Simulation summary

Sr2CuO2Br in No. 166, (11-20) face, 6.0 Å film; SG4 (remark: doubtful: it includes the strain energy of another functional's geometry); γ_surf: 0.6 J/m^2
YInSe3 in No. 148, neutral point defect In_i, 30-atom cell, from the pure elements; DFT-LDA (remark: doubtful: it includes the strain energy of another functional's geometry); formation energy: 0.4 eV